Calculated properties

Formula & Space group & System & Functional & Remark & Ionization potential (IP) [eV] \\
\hline
Sb2S3 & R-3m & free-standing 2D crystal, layer count 1 & rev-vdW-DF2 & - & 6.06 \\
w-BN & - & (11-20) face, 10.2 Å thin film & DFT-PBEsol & - & 6.75 \\
tetragonal HfO2 & - & (100) face, 3.6 Å thin film & DFT-PBEsol & - & 6.10 \\
LaNbN2Cl2 & R3m & free-standing 2D crystal, layer count 1 & PBE+D3(BJ) & doubtful & 6.99 \\